At the r2SCAN+rVV10 level, RbCaF3(100) (Pm-3m) deposited on SnTe(100) (Fm-3m) shows a work of separation (WoS) of 0.36 J m⁻², a shortest film–substrate distance of 3.26 Å and an interfacial dipole shift of -0.30 eV. According to r2SCAN+rVV10, NdAlO3(0001) (R-3c) deposited on MgF2(101) (P42/mnm) has a work of separation (WoS) of 1.49 J m⁻², a shortest film–substrate distance of 1.89 Å and an interfacial dipole shift of -0.32 eV.